formula & space group & case & method & result \\
\hline
GeSi$_{2}$O$_{6}$ & #21 & under biaxial strain of -3% in the (001) plane & DFT (PBEsol) & E$_{strain}$ 9.889 meV per atom; average in-plane stress (tensile positive) -3.423 GPa \\
TaNbSe$_{3}$ & #11 & uniaxial [010] strain of -3% & PET-OMAD-S (machine-learned potential) & E$_{strain}$ 5.991 meV per atom; σ (uniaxial, tension positive) -3.349 GPa \\
monoclinic LaTaO$_{4}$ & - & uniaxial [100] strain of -0.75% & PET-OMat-S (machine-learned potential) & E$_{strain}$ 0.299 meV per atom; σ (uniaxial, tension positive) -0.981 GPa \\
tetragonal BaO$_{2}$ & - & uniaxial [110] strain of +3% & DFT (PBEsol) & E$_{strain}$ 5.376 meV per atom; σ (uniaxial, tension positive) 3.479 GPa \\
ordered PbS$_{0.75}$Se$_{0.25}$ & #65 & (001) in-plane biaxial strain of +3%, no out-of-plane cell relaxation & DFT (PBE) & E$_{strain}$ 17.44 meV per atom; average in-plane stress (tensile positive) 3.119 GPa \\
rock-salt ZnO & #225 & (001) in-plane biaxial strain of +4.5%, no out-of-plane cell relaxation & PET-OMAD-S (machine-learned potential) & E$_{strain}$ 39.92 meV per atom; average in-plane stress (tensile positive) 13.29 GPa \\
ordered Ga$_{0.75}$Al$_{0.25}$N & #215 & under biaxial strain of +1% in the (110) plane & PET-OMat-S (machine-learned potential) & E$_{strain}$ 2.813 meV per atom; average in-plane stress (tensile positive) 3.854 GPa \\
Ir$_{2}$GeSi$_{2}$ & #139 & under biaxial strain of +0.75% in the (001) plane & PET-OMat-S (machine-learned potential) & E$_{strain}$ 1.482 meV per atom; average in-plane stress (tensile positive) 1.921 GPa \\